Pd$_3$Ni$_3$V$_2$ in No. 47 (1/1 SL) was studied in r²SCAN, where its density equals 9.724 g/cm³, its mean distance to the nearest neighbour equals 2.561 Å, its lattice constant a equals 3.633 Å, its lattice constant b equals 3.712 Å, its lattice constant c equals 7.561 Å and its mean distance from Ni to its 12 nearest neighbours equals 2.607 Å.